Crystal	Space group	System	Functional	Remark	Result
RuCoGa2	Fm-3m	-	PBEsol	-	DOS within ~0.4 eV of EF 0.605 states/eV per atom
Co9 Mo1 Ta2	No. 123	Fe_Co (site 3 of 4), 1 in every 36 substituted	r2SCAN	-	DOS within ~0.4 eV of EF 0.794 states/eV per atom
C3 Cr2 Y2	No. 12	P_C (3-fold site), 1 in every 12 substituted	r2SCAN+rVV10	-	DOS within ~0.4 eV of EF 0.585 states/eV per atom
In8N5P3	Pm	neutral H interstitial, 32-atom cell	WC	-	DOS within ~0.4 eV of EF 0.105 states/eV per atom
Fe3 Si1 W2	No. 194	Hf_W, 25% Hf doping	PBEsol	-	DOS within ~0.4 eV of EF 1.053 states/eV per atom; spin polarisation in the vicinity of the Fermi level -22.77 %; M_tot per cell 7.968 μB; max. atomic spin moment ms 1.448 μB
Co3 Cu1 Ni4	No. 99	-	r2SCAN-L	-	DOS within ~0.4 eV of EF 1.082 states/eV per atom; spin polarisation in the vicinity of the Fermi level -68.55 %; max. atomic spin moment ms 1.784 μB
Mg2Sc2Ir4B	I4/mmm	N substituting for B, 1 in 4	SOGGA11	-	DOS within ~0.4 eV of EF 0.259 states/eV per atom
Ag2Cu3NiSn2	Pm	neutral Ni vacancy, 32-atom cell	HSE06	-	DOS within ~0.4 eV of EF 0.279 states/eV per atom
C1 Sb2 Sc4	No. 139	-	PBEsol	-	DOS within ~0.4 eV of EF 0.735 states/eV per atom
O12 Sr4 Ta1 Ti3	No. 229	neutral V_Ti, periodic cell with 40 atoms	r2SCAN+rVV10	-	DOS within ~0.4 eV of EF 0.403 states/eV per atom
Ag2 Ti1 V3 Zr6	No. 107	-	PBEsol	doubtful	DOS within ~0.4 eV of EF 1.250 states/eV per atom; spin polarisation in the vicinity of the Fermi level -2.29 %; max. atomic spin moment ms 1.359 μB
Ni1 Sb4 Sn1 Ti10	No. 5	neutral Ti_Sb, periodic cell with 32 atoms	HSE06	-	DOS within ~0.4 eV of EF 0.647 states/eV per atom
Ti₂GaN MAX phase	-	-	optPBE-vdW	-	DOS within ~0.4 eV of EF 0.448 states/eV per atom
Ba1 Bi1 Ca1 Cu1 O5	No. 99	N_O (4-fold site), 1 in every 20 substituted	HSE06	-	DOS within ~0.4 eV of EF 0.064 states/eV per atom; spin polarisation in the vicinity of the Fermi level -8.11 %
Ga4 Zr5	No. 193	Hf_Zr (14-fold site), 1 in every 20 substituted	r2SCAN+SOC	-	DOS within ~0.4 eV of EF 0.844 states/eV per atom
Mg3 Sr4	No. 65	-	HISS	-	DOS within ~0.4 eV of EF 0.869 states/eV per atom
Ni1 Pt2 Ru5	No. 12	-	PBEsol	-	DOS within ~0.4 eV of EF 1.204 states/eV per atom; Ru₅Pt₃–Ru₅Ni₃ mixing energy (C2/m endmembers as reference) 13.81 meV per atom
Ni1 Ti3	No. 44	Pt_Ni, 1 in every 9 substituted	PBEsol	-	DOS within ~0.4 eV of EF 1.196 states/eV per atom
Al3 Ir1 Ta2	No. 194	neutral V_Ir, periodic cell with 36 atoms	r2SCAN+SOC	-	DOS within ~0.4 eV of EF 0.510 states/eV per atom
Ga2 Sn1 Y5	No. 69	In_Sn, 1 in every 4 substituted	PBEsol	doubtful: it relaxed to a cell whose proportions differ from the given one's by over 8%	DOS within ~0.4 eV of EF 1.072 states/eV per atom
Ca1 Ir4 Y1	No. 216	Sr_Y, 1 in every 4 substituted	vdW-DF3-opt2	-	DOS within ~0.4 eV of EF 0.792 states/eV per atom
Al2 Nb1 Ru1	No. 123	Cd_Al, 25% Cd doping	HSE06	-	DOS within ~0.4 eV of EF 0.479 states/eV per atom
Ag1 In1 Ni2	No. 187	Hg_Ag (site 2 of 3), 1 in every 9 substituted	HSEsol	-	DOS within ~0.4 eV of EF 0.455 states/eV per atom
Ca2 Sr1 Zn2	No. 139	Ni_Zn, 25% Ni doping	PBEsol	-	DOS within ~0.4 eV of EF 0.888 states/eV per atom
B6 Ca1 W2	No. 71	-	HISS	-	DOS within ~0.4 eV of EF 0.214 states/eV per atom
IrCoCu2Al6	P3m1	Ni substituting for Cu (next to 8 Al and 3 Co), 12.5% Ni	LDA	-	DOS within ~0.4 eV of EF 0.309 states/eV per atom
C5 Nb2 Ta2 Ti1	No. 160	neutral V_C (next to 3 Nb and 3 Ti), periodic cell with 40 atoms	r2SCAN+rVV10+SOC	-	DOS within ~0.4 eV of EF 0.331 states/eV per atom
Cu2NiAsS4	I-42m	Co substituting for Cu, 1 in 8	SG4	-	DOS within ~0.4 eV of EF 0.576 states/eV per atom
Mg1 Sr5 Zn2	No. 69	Ba_Sr (9-fold site), 1 in every 20 substituted	BEEF-vdW	-	DOS within ~0.4 eV of EF 1.140 states/eV per atom
Ba2 Hf1 O6 Sc1	No. 225	-	PBEsol	-	DOS within ~0.4 eV of EF 0.718 states/eV per atom
Pd1 Pt2 Zn4	No. 139	neutral V_Pd, periodic cell with 28 atoms	r2SCAN	-	DOS within ~0.4 eV of EF 0.251 states/eV per atom
Ge3 Mo5 Si3 Ti5	No. 8	Mn_Ti (next to 2 Ge, 2 Mo, 3 Si and 4 Ti), 1 in every 10 substituted	N12	-	DOS within ~0.4 eV of EF 0.644 states/eV per atom; spin polarisation in the vicinity of the Fermi level 2.91 %; M_tot per cell 2.866 μB; max. atomic spin moment ms 2.695 μB